Simulation summary

According to r²SCAN, a Zn atom (bonded to 5 O at 2.00 to 2.29 Å) in InGaZnO4 with an amorphous structure (defect-free, melt-quenched sample 6) (remark: such values missed their lab check; a learned potential made the glass) has a C_Q(⁶⁷Zn) of 9.8 MHz and an EFG asymmetry parameter η of 0.74.

At the HSE06 on r²SCAN geometries level, a Zn atom (bonded to 4 O; 2.89 Å from the defect) at an O vacancy holding one H (charge -1; as H on metal; the missing O was bonded to 1 Ga and 3 Zn; nearest metals Zn at 1.4 Å, Zn at 1.4 Å, Zn at 1.6 Å, Zn at 3.4 Å and Zn at 3.4 Å) in amorphous oxide with a metal composition of In:Ga:Zn = 1:3:6 (remark: such values missed their lab check; a learned potential made the glass; metals trap two of the electrons, and in HSE06 such forms are almost never as stable as charge +1; the sign means little, as η is near 1) shows a C_Q(⁶⁷Zn) of 36.2 MHz.